Simulation summary

With r2SCAN on HSE06 geometries, we obtain for a N–H defect pair (N_O–H_i) in m-zirconium(IV) oxide (charge -1, spin 1/2, on the O site with 3 Zr at a mean 2.09 Å, about C1 symmetry, nucleus: Zr with 7 O at 2.03 to 2.30 Å, 3.97 Å from the atom with the most spin) (remark: hardly checked against measurements for such a metal; this charge is never the stable one; the orbital term is left out, and may be large; the isotropic part lacks core polarization; in a test radical the isotropic part was over 25% off the all-electron value) a b(⁹¹Zr) (axial hf coupling, A∥ = a + 2b) of 1.01 MHz.
With DD-PBE0 on HSE06 geometries, we obtain for F on O's site next to interstitial H in HfZrO4 (Pc) (polar orthorhombic phase, Hf and Zr in alternate (001) planes, charge -1, spin 1/2, on the O site with 1 Hf and 2 Zr at a mean 2.11 Å, about C1 symmetry, nucleus: Zr with 1 H at 2.04 Å, 6 O at 2.06 to 2.55 Å and 1 F at 2.50 Å, 3.51 Å from the atom with the most spin) (remark: hardly checked against measurements for such a metal; this charge is never the stable one; the orbital term is left out, and may be large; the isotropic part lacks core polarization) a b(⁹¹Zr) (axial hf coupling, A∥ = a + 2b) of -7.58 MHz.
Calculations on a Zr–vacancy defect pair (Zr_Si–V_O) in alpha-quartz silicon(IV) oxide (P3221) (charge -1, spin 1/2, about C1 symmetry, nucleus: Zr with 3 O at 1.98 to 2.01 Å, part of the defect and with the most spin) with HSE06 (remark: hardly checked against measurements for such a metal; the orbital term is left out, and may be large; the isotropic part lacks core polarization) yield a b(⁹¹Zr) (axial hf coupling, A∥ = a + 2b) of 22.0 MHz.
With PBEsol on HSE06 geometries, we obtain for an O-site vacancy in zircon (ZrSiO4) (charge -1, spin 1/2, about Cs symmetry, nucleus: Zr with 7 O at 2.21 to 2.37 Å, with the most spin) (remark: hardly checked against measurements for such a metal; the orbital term is left out, and may be large; the isotropic part lacks core polarization) a b(⁹¹Zr) (axial hf coupling, A∥ = a + 2b) of 17.3 MHz.